Compound; Space group; Theory; Volume [Å³ per atom]
Cd₂Cl₈K₂Pd; #12; PET-OMat-S (machine-learned potential); 27.7